Computed values

rhombohedral ordered Sn0.0625Ge0.875Si0.0625 (R3m), point defect v_Ge^0 (site 1 of 14), supercell size: 48 atoms, reference: pure elements by GGA-PBEsol (remark: doubtful) → ΔE_f 2.36 eV
monoclinic ordered Mg0.75Zn0.25Pt (C2/m), point defect Hg_Zn, site fraction 1/4 by GGA-PBEsol → DOS within ~0.4 eV of E_F 0.257 states/eV per atom
rhombohedral GaYSe2 (R-3m), point defect v_Y^0, supercell size: 28 atoms, reference: pure elements by HSE (remark: doubtful: it includes the strain energy of another functional's geometry) → ΔE_f 6.97 eV
monoclinic Sc2YTe4 (C2/m) by r²SCAN → mean atomic volume 31.0 Å³ per atom